r²SCAN+rVV10 predicts that Ag2MgSnTe4 in I-42m has an EFG V$_{zz}$ (Sn) of 1.18 ×10²¹ V/m², an EFG asymmetry parameter η at the Sn site of 0.00, an EFG V$_{zz}$ (Te) of 44.9 ×10²¹ V/m² and an EFG asymmetry parameter η at the Te site of 0.10.
r²SCAN+rVV10 predicts that Cs$_{2}$Sn$_{3}$Cl$_{8}$ in C2/m, #12 has an EFG V$_{zz}$ (Cs) of 5.01 ×10²¹ V/m², an EFG asymmetry parameter η at the Cs site of 0.46, a Cs NQCC (absolute value) of 0.416 MHz and a highest nuclear quadrupole resonance frequency of cesium of 0.087 MHz.